Calculated properties

According to HSE06-D3(BJ)//r²SCAN+rVV10 with a ωB97M-V cluster correction, the etch step (*C)2(*CH)CH + HF(g) → (*C)2(*CH)CF + H2(g) (HF replacing H) on mono-H-terminated diamond(100)-(2×1) with one H per dimer atom (1.01 nm² supercell) (remark: not checked against measurements) has a pre-reaction adsorption energy (negative = favorable) of -0.13 eV, an E(separated products) − E(separated reactants) of 0.75 eV, a ΔE_rxn from isolated reactants to adsorbed products (before desorption) of 0.69 eV and an energy required to desorb the volatile reaction product of 0.06 eV.

According to HSE06-D3(BJ)//r²SCAN+rVV10, the etch step F2(g) → F (on the site's neighbour Si) + F (on the site's own Si), with the surface's Si-Si parted (the first reaction of F2 near the Si-Si back bond of (*Si)(*SiH)SiF2; once the site has reacted with 1 HF) on Si(110), with one H on each top Si atom (1.25 nm² cell) (remark: not checked against measurements; its electronic state is in doubt) has a pre-reaction adsorption energy (negative = favorable) of -0.05 eV.

At the HSE06-D3(BJ)//r²SCAN+rVV10 with a CCSD(T) cluster correction level, the reaction O-Ti(OMe)3* + H2O → O-Ti(OH)(OMe)2* + MeOH (co-reactant's ligand exchange; following O-H* + Ti(OMe)4 → O-Ti(OMe)3* + MeOH; the grafted Ti is bonded to one O and one OH of the surface) on α-cristobalite SiO2(101) with 4.9 single silanols per nm² (1.63 nm² cell) (remark: not checked against measurements) shows an adsorption energy prior to reaction (negative values indicate binding) of -0.74 eV, an E(separated products) − E(separated reactants) of 0.18 eV, an E(adsorbed products before desorption) − E(separated reactants) of -0.59 eV and a ΔE for desorption of the volatile product of 0.77 eV.

At the r²SCAN+rVV10 level, the reaction PH3(g) + Cl* → PH2* + HCl(g) (exchange with a surface group; the molecule's H atom bonds to the surface group's Cl atom, and the rest of the molecule stays on the surface) at a surface Ga atom on otherwise clean GaAs(001) with the c(4×4)α reconstruction (with H on a neighbouring As, dimer in the middle of its block, 1.28 nm² surface cell) (remark: not checked against measurements) shows an adsorption energy prior to reaction, negative for binding of -0.84 eV, an energy of reaction between isolated reactants and isolated products of 0.65 eV and an energy of reaction from isolated reactants to adsorbed products, before any product desorbs of 0.78 eV.

According to r²SCAN+rVV10, the reaction AsH2C(CH3)3(g) + CH3* → AsHC(CH3)3* + CH4(g) (exchange with a surface group; the molecule's H atom bonds to the surface group's C atom, and the rest of the molecule stays on the surface) at a surface In atom on otherwise adsorbate-free InSb(110) surface (H adsorbed on a neighbouring Sb atom, 1.80 nm² slab cell) (remark: not checked against measurements) has an adsorption energy prior to reaction, negative for binding of -0.92 eV, an energy of reaction between isolated reactants and isolated products of -1.00 eV, an energy of reaction from isolated reactants to adsorbed products, before any product desorbs of -1.22 eV and an energy cost of desorbing the gaseous product from the surface of 0.23 eV.

According to rev-vdW-DF2//r²SCAN+rVV10, the ligand transfer F* + HCl → Cl* + HF, which hands Cl to a top In atom (originally bonded to 3 O and 3 F) on fluorinated (111) surface of cubic bixbyite In2O3, 3.4 F atoms/nm² (surface unit cell of 1.78 nm²) (remark: not checked against measurements; the reagent may bind far more strongly at the surface's O) has a pre-reaction adsorption energy, negative for a bound state of -0.17 eV.

According to HSE06-D3(BJ)//r²SCAN+rVV10, the ligand transfer F* + B(NMe2)3 → NMe2* + BF(NMe2)2, which hands NMe2 to a top Ga atom (originally bonded to 3 F and 2 O) on fluorinated β-phase Ga2O3(010) with 11.6 F per square nanometre (surface unit cell of 1.37 nm²) (remark: not checked against measurements; the surface is metastable, as it has a lower form) has a pre-reaction adsorption energy, negative for a bound state of -1.22 eV, an E_rxn, isolated reactants to isolated products of -1.18 eV, an energy of reaction from the isolated reactants to the adsorbed products, without desorption of -1.76 eV and a desorption energy of the gaseous reaction product of 0.58 eV.

At the RPBE//r²SCAN+rVV10 level, the reaction O-GaEt2* + H2O → O-GaEt(OH)* + C2H6 (co-reactant's ligand exchange; following O-H* + GaEt3 → O-GaEt2* + C2H6; the grafted Ga is bonded to one O and one OH of the surface) on hydroxylated HfO2 (monoclinic) (-111), 2.3 terminal + 2.3 bridging OH/nm^2 (surface cell area 1.31 nm²) (remark: not checked against measurements) shows an adsorption energy prior to reaction, negative for binding of -0.66 eV, an energy of reaction between isolated reactants and isolated products of -1.85 eV, an energy of reaction from isolated reactants to adsorbed products, before any product desorbs of -1.58 eV and an energy cost of desorbing the gaseous product from the surface of -0.27 eV.

According to RPBE//r²SCAN+rVV10, the ligand transfer F* + Ga(NMe2)3 → NMe2* + GaF(NMe2)2, which hands NMe2 to a top Al atom (originally bonded to 2 O and 2 F) on fluorinated (0001)-oriented alpha-phase Al2O3, fluorine areal density 10.2×10¹⁴ cm⁻² (surface unit cell of 1.37 nm²) (remark: not checked against measurements; the starting site has a lower form) has a pre-reaction adsorption energy, negative for a bound state of -0.13 eV, an E_rxn, isolated reactants to isolated products of 0.17 eV, an energy of reaction from the isolated reactants to the adsorbed products, without desorption of -0.21 eV and a desorption energy of the gaseous reaction product of 0.38 eV.

At the r²SCAN+rVV10 level, the reaction Ga(CH3)3(g) → Ga(CH3)2* + CH3* (dissociative adsorption; Ga(CH3)2 goes to the P atom and CH3 to the Ga atom) at two bonded surface atoms (bare Ga and bare P) on bare In0.5Ga0.5P(110) (surface cell area 1.36 nm²) (remark: not checked against measurements; one random arrangement of the alloy) shows an adsorption energy prior to reaction, negative for binding of -1.21 eV.

According to RPBE//r²SCAN+rVV10, the ligand transfer F* + Ga(CH3)3 → CH3* + GaF(CH3)2, which hands CH3 to a top La atom (originally bonded to 9 F) on (0001)-oriented LaF3 surface (surface unit cell of 1.33 nm²) (remark: not checked against measurements) has a pre-reaction adsorption energy, negative for a bound state of 0.22 eV and an energy of reaction from the isolated reactants to the adsorbed products, without desorption of 1.74 eV.

At the RPBE//r²SCAN+rVV10 level, the reaction H2 → H* + H* (dissociative adsorption) on W(110) with a half-monolayer (2×1) array of O adatoms in 3-fold hollow positions (surface cell area 1.13 nm²) (remark: not checked against measurements) shows an adsorption energy prior to reaction, negative for binding of 0.03 eV and a reaction energy from separated reactants to product of -0.63 eV.